Calculated properties

bare Ru(0001) versus dried amorphous SiO2, with strained, exposed Si and 1.4 free OH per nm², initial uptake of RuO4 with no inhibitor, precursor at 10 Pa by transition-state theory on optB88-vdW//r²SCAN+rVV10 (no better than guessing on published processes) (remark: r2SCAN+rVV10 missed its lab check on sticking probabilities; first steps on ideal surfaces, not a film's selectivity; one patch of a glass that a learned potential made; the limits are for a further step that takes 1 s or no time; the slab has a lower form; this approach missed its lab check on selectivity; uptake on Ru(0001) may be too high; uptake on dried SiO2 may be too high) -> lower limit of log10 of the uptake rate on Ru(0001) over that on dried SiO2 (150 °C) 0.0, lower limit of log10 of the uptake rate on Ru(0001) over that on dried SiO2 (250 °C) 0.0, lower limit of log10 of the uptake rate on Ru(0001) over that on dried SiO2 (350 °C) 0.0, upper limit of log10 of the uptake rate on Ru(0001) over that on dried SiO2 (150 °C) 7.2, upper limit of log10 of the uptake rate on Ru(0001) over that on dried SiO2 (250 °C) 9.1, upper limit of log10 of the uptake rate on Ru(0001) over that on dried SiO2 (350 °C) 10.4